Computed values

Compound; Space group; Case; Functional; Highest power factor over relaxation time (300 K) [×10¹⁰ W/(m K² s)]; Highest power factor over relaxation time (600 K) [×10¹⁰ W/(m K² s)]; Highest power factor over relaxation time (900 K) [×10¹⁰ W/(m K² s)]
SnGeO4; #65; mobile electrons; r²SCAN + spin-orbit coupling; 2.0; 5.5; 9.8